First-principles data

r2SCAN gives InRuNi2C [P4/mmm] a density of states within about 0.2 eV of the Fermi energy of 0.470 states/eV per atom, an isotropic shear modulus μ (Hill approximation) of 88.70 GPa, an isotropic Young's modulus in the Voigt–Reuss–Hill (VRH) scheme of 234.8 GPa, a C11 of 320.4 GPa, a C12 of 184.2 GPa and a C13 of 130.3 GPa.
r2SCAN gives CaCu3Si2 [P6/mmm] a ΔE_f of -0.21 eV atom⁻¹.
PET-OMat-S (machine-learned potential) predicts that CrTe2 [Pnnm] (remark: not the ground state) has a ΔE_f of -0.21 eV atom⁻¹.
r2SCAN gives IrAlO4 [I41md] (-2% uniaxial deformation along [110]) a density of states within about 0.4 eV of the Fermi energy of 0.301 states/eV per atom, an elastic strain energy of 2.122 meV/atom and a σ (uniaxial, tension positive) of -3.278 GPa.
r2SCAN gives YTaO4 [P-4m2] (at the lattice parameters of BiTaO4) a mean nearest-neighbour distance of 2.090 angstrom and a ⟨d_NN⟩ (Y site, 4-fold coordination) of 2.188 angstrom.
r2SCAN gives PtZn7 [Fm-3m] (+1.5% equibiaxial strain in (110), other strain components zero) (remark: doubtful) an elastic strain energy of 4.633 meV/atom.
r2SCAN predicts that Ti2ZrMoSe8 [C2/m] has a density of states within about 0.4 eV of the Fermi energy of 0.307 states/eV per atom, a spin polarization near E_F of 51.33 % and a maximum spin magnetic moment on a single atom of 1.603 Bohr magnetons.
PBEsol gives Nb6FeBi2 [P-62m] a density of states within about 0.2 eV of the Fermi energy of 0.781 states/eV per atom.